r²SCAN run on AlZnAsS [R3m] finished: formation energy per atom = -0.81 eV atom⁻¹
PBEsol run on (11-20) Cd4BeSSe4 surface [R3m], 6.2 Å film finished: electron affinity = 4.05 eV
PET-OMAD-S (machine-learned potential) run on (001) SnO2 surface [Fd-3m], 6.7 Å film finished: surface energy σ = 0.93 J/m^2
LDA run on Au2PdNi3Ta2 [C222] finished: electronic DOS in a window of about ±0.4 eV centered on the Fermi energy = 0.741 states/eV per atom
TM run on Pt3TeSe2S3 [Cm] (remark: doubtful: it includes the strain energy of another functional's geometry) finished: ΔE_mix vs. Cm Pt3TeS5 and Cm Pt3TeSe5 = -0.785 meV/atom
r²SCAN run on AgPd8Fe2, film, in (100) orientation,, about 13 Å thick (on the ordered crystal's own axes) finished: computed band gap = 0.00 eV
HSE06 run on double perovskite CoCa2TeO6, neutral missing oxygen atom (site 3 of 3), 40-atom cell finished: average outward displacement of the defect's nearest neighbors = 0.004 angstrom, maximum atomic displacement in the host lattice = 0.159 angstrom
HSE06 run on AlAg3 [P-6m2] finished: computed band gap = 0.00 eV